Within DFT (PBEsol), Sc3Al2InN6 (space group Pmm2) is found to have an atomic volume of 10.5 Å^3/atom.
Within DFT (PBE), NaGaSe2 (space group I4/mcm) is found to have a ΔHf of -0.84 eV per atom.
Within PBEsol+D3(BJ), In2GaAlO6 (space group P-6m2) (remark: doubtful: it includes the strain energy of another functional's geometry) is found to have a ΔHf of -2.10 eV per atom.
A sheet of Cu2WS4 was studied in DFT (r2SCAN), where its theoretical minimum direct energy gap equals 2.120 eV.